Simulation summary

a vacancy of W in amorphous WN, mean over sites by RPBE on r2SCAN geometries (remark: not checked against measurements; a learned potential made the glass; sites were chosen for an easy hop of the host's atom) → vacancy migration energy by exchange with an adjacent W atom 1.18 eV
a vacancy of W in amorphous Ta40W35Si25, mean over sites by RPBE on r2SCAN geometries (remark: not checked against measurements; a learned potential made the glass; only 2 sites gave a value; sites were chosen for an easy hop of the host's atom) → vacancy migration energy by exchange with an adjacent W atom 1.42 eV
a vacancy of W in amorphous WSi2, mean over sites by PBEsol on r2SCAN geometries (remark: not checked against measurements; a learned potential made the glass; sites were chosen for an easy hop of the host's atom) → vacancy migration energy by exchange with an adjacent W atom 2.35 eV
tungsten vacancy in amorphous Ni$_{55}$W$_{45}$, avg. over sites by DFT (r2SCAN) (remark: not checked against measurements; a learned potential made the glass; only 1 site gave a value; sites were chosen for an easy hop of the host's atom) → vacancy migration energy by exchange with an adjacent W atom 0.96 eV